First-principles data

formula  symmetry  case  theory  remark  result
Si  -  Te on a lattice site, charge +1, spin 1/2, about Td symmetry, nucleus: Si with 4 Si at 2.35 to 2.36 Å, 5.76 Å from the atom with the most spin, mean of 12 alike  HSE06  probably depends on the cell's size; sensitive to the k-mesh  ∫(ρ↑ − ρ↓) dV over the atom's Voronoi cell 0.005 electrons; Ns↑ − Ns↓ in the atom's PAW sphere 0.002 electrons; l = 1 component of the spin population in the atom's PAW sphere 0.001 electrons
4H-SiC  P63mc  O on C's site next to interstitial H, 4H polytype, charge 0, spin 1/2, on the quasi-cubic site of C, about C1 symmetry, nucleus: C with 4 Si at 1.88 to 1.89 Å, 4.66 Å from the atom with the most spin  DD-PBE0 on HSE06 geometries  this charge is never the stable one  ∫(ρ↑ − ρ↓) dV over the atom's Voronoi cell 0.015 electrons
β-Si3N4  -  vacant N site next to a vacant Si site, charge 0, spin 1/2, on the N site with 3 Si at a mean 1.73 Å, about Cs symmetry, nucleus: Si with 4 N at 1.73 to 1.74 Å, 4.04 Å from the atom with the most spin, mean of 2 alike  PBEsol on HSE06 geometries  -  ∫(ρ↑ − ρ↓) dV over the atom's Voronoi cell 0.003 electrons
α-quartz SiO2  P3221  Cu on Si's site, charge 0, spin 3/2, about C2 symmetry, nucleus: Si with 4 O at 1.61 to 1.63 Å, 3.11 Å from the atom with the most spin, mean of 2 alike, the lower in isotropic coupling's size of 2 such  PBEsol on HSE06 geometries  -  ∫(ρ↑ − ρ↓) dV over the atom's Voronoi cell 0.010 electrons
baddeleyite-type HfO2  -  Mo-for-Hf substitution, charge -1, spin 3/2, about C1 symmetry, nucleus: Mo with 6 O at 2.02 to 2.24 Å, part of the defect and with the most spin  r2SCAN on HSE06 geometries  -  ∫(ρ↑ − ρ↓) dV over the atom's Voronoi cell 2.398 electrons